First-principles data

According to r2SCAN, a dilute Cl solute in orthorhombic Ti₃VC₄ (Cmmm) has an E_sol(Cl_C) of 0.43 eV, an enthalpy of solution of Cl substituting for C at the solubility limit of 2.48 eV and a ΔV per Cl-for-C substitution of 11.6 Å^3.
At the r2SCAN level, a dilute Cl solute in orthorhombic Ti₃MoC₃ (Cmcm) shows an E_sol(Cl_C) of 0.41 eV, an enthalpy of solution of Cl substituting for C at the solubility limit of 2.93 eV and a ΔV per Cl-for-C substitution of 10.9 Å^3.